Computed values

Crystal, Symmetry, Theory, Colour CIELAB (L*), Colour CIELAB (a*), Colour CIELAB (b*), Colour CIELAB (C*)
SrCa2Ga2, P4/mbm, r²SCAN, 88, -6, 7, 9
HfRhZn3, P21/m, r²SCAN, 79, 2, 3, 3
ScHfPdCu, F-43m, r²SCAN, 69, 11, 17, 20
C15 TaBe2, -, r²SCAN, 76, 9, 2, 9
Ba4Zn3Ga, Pmm2, r²SCAN, 78, 1, 2, 2
Sc3Mn3Al7Si5, P63/mmc, r²SCAN, 78, 1, 1, 1
La3Pd4Ag2, C2/m, r²SCAN, 74, 4, 4, 5
pyrite-type NiP2, -, r²SCAN, 80, -1, -1, 2
Tl2AgHg2Br8, C2/m, r²SCAN+rVV10, 47, 1, 1, 1
Ti2TaRh5, Pbam, r²SCAN, 79, 1, -1, 2
BiP5, P21/m, r²SCAN, 76, 1, 2, 2
WRu3, P-6m2, r²SCAN, 86, 1, -4, 4
RuRh2Al3, P4/mmm, r²SCAN, 73, 0.00, 2, 2
YPd5Ga2, Immm, r²SCAN, 82, 0.00, 0.00, 0.00
CaRhPdGa2, I-4m2, r²SCAN, 82, -1, 8, 8
Y5As4Te, C2/m, r²SCAN+rVV10, 65, -3, -2, 3
LuAg2, I4/mmm, r²SCAN, 73, 0.00, -3, 3
MgZrPtAg, F-43m, r²SCAN, 75, -1, 5, 5
Fe5AlSi4, P4/mmm, r²SCAN, 74, -2, 2, 3
LaZn3Ti4O12, Im-3, r²SCAN+U, 48, -1, -6, 6
Ti5Sn3B, P63/mcm, r²SCAN, 76, 2, 4, 5
YPd7Sn2, I4/mmm, r²SCAN, 80, 2, 3, 4
BaCaPtAl, R3m, r²SCAN+rVV10, 80, 1, 5, 5
SrMgIn2Ga2, P-3m1, r²SCAN, 87, 2, -2, 3
Tb2CuGe6, Amm2, r²SCAN, 83, 0.00, 2, 2
InSb4Te7, P-3m1, r²SCAN+rVV10, 86, -1, -4, 4
KSr2Nb3O9, P-3m1, r²SCAN, 33, 66, 12, 68
YZr4N4, I4/m, r²SCAN, 83, -5, 10, 11
AuIrTe4, P2/m, r²SCAN+rVV10, 78, -2, 5, 5
Ti5CoNi4, P4/mmm, r²SCAN, 71, -1, -8, 8
RhPd2Al4, Cmmm, r²SCAN, 81, -3, 17, 18
CaAu2Ge, Pnma, r²SCAN, 73, 0.00, -8, 8